## Mo2Rh9Zn (P4/mmm)
r2SCAN meta-GGA results
absorption of a small sphere in water (400 to 700 nm): 6.2 μm²/μm³
absorption of a small sphere in water (700 to 1350 nm): 2.1 μm²/μm³

## Ba2SrMg2In2 (R-3m)
r2SCAN meta-GGA results
absorption of a small sphere in water (400 to 700 nm): 20 μm²/μm³
absorption of a small sphere in water (700 to 1350 nm): 4.8 μm²/μm³